optB86b-vdW run on Nb4Ta3 in I4/mmm, #139 finished: computed band gap = 0.00 eV
r2SCAN meta-GGA run on HfZr2WN4 in P2/m finished: density of states within about 0.2 eV of the Fermi level = 0.310 states/eV per atom
DFT (PBEsol) run on Zn2Sn2MgO5 in R3m, #160 (remark: without LO-TO splitting) finished: top optical phonon = 543 cm⁻¹
DFT (PBEsol) run on ordered Zr2In0.5Ga0.5 in C2/m, #12 finished: lowest optical phonon at the zone centre (negative if imaginary) = 69.15 cm⁻¹
MACE-MPA-0 (machine-learned potential) run on super-Cmcm InSb, +1.2% uniaxial strain along [001] (remark: doubtful: it relaxed to a cell whose proportions differ from the given one's by over 8%) finished: energy relative to the unstrained cell = 0.306 meV/atom, uniaxial stress, positive in tension = 0.280 GPa
optPBE-vdW run on BiSrCsBr6 in P312, #149 finished: volume = 43.9 Å³ per atom
HSE06 hybrid DFT run on Ti3WZr2 in R-3m, #166 finished: density of states within about 0.2 eV of the Fermi level = 1.163 states/eV per atom
DFT (PBEsol) run on Al3N2As in I-4m2, #119 (remark: doubtful) finished: resistivity from phonons at 300 K (in the basal plane) = 99.84 μΩ cm, resistivity from phonons at 300 K (along c) = 362.1 μΩ cm, electron-phonon coupling constant λ = 0.534, electrons' mean free path at 300 K = 5.777 nm